Computed values

## Rb2TlNpBr6 (P21/c)
r2SCAN+rVV10 results
local magnetic moment on Np: 3.75 Bohr magnetons

## YFe6Co6 (Immm, orthorhombic)
r2SCAN meta-GGA results
local magnetic moment on Y: -0.29 Bohr magnetons

## Cs3NaMn2I9 (P-3m1, trigonal)
r2SCAN+U+rVV10 results
local magnetic moment on Mn: 4.46 Bohr magnetons

## Eu4OBr6 (P63mc, hexagonal)
r2SCAN+rVV10 results
local magnetic moment on O: -0.08 Bohr magnetons

## HfMnCo2Ir2Ga2 (P-4m2)
r2SCAN meta-GGA results
local magnetic moment on Hf: -0.14 Bohr magnetons
local magnetic moment on Mn: 3.34 Bohr magnetons
local magnetic moment on Co: 1.26 Bohr magnetons

## TlFe2PdBr8 (Cm, monoclinic)
r2SCAN+U+rVV10 results
local magnetic moment on Pd: -0.99 Bohr magnetons

## NiRh14Al (P4/mmm, tetragonal)
r2SCAN meta-GGA results
local magnetic moment on Ni: 0.94 Bohr magnetons

## CrAl10 (Fd-3m, cubic)
r2SCAN meta-GGA results
local magnetic moment on Cr: 1.36 Bohr magnetons

## LaHf2Zn9 (R-3m)
r2SCAN meta-GGA results
local magnetic moment on La: 0.06 Bohr magnetons
local magnetic moment on Hf: 0.44 Bohr magnetons

## KLiU2S4 (Cmcm)
r2SCAN meta-GGA results
local magnetic moment on U: 2.54 Bohr magnetons

## HfCrMn (Imma, orthorhombic)
r2SCAN meta-GGA results
local magnetic moment on Hf: 0.08 Bohr magnetons
local magnetic moment on Cr: 2.55 Bohr magnetons
local magnetic moment on Mn: -2.87 Bohr magnetons

## MgNi8 (I4/mmm, tetragonal)
r2SCAN meta-GGA results
local magnetic moment on Mg: -0.04 Bohr magnetons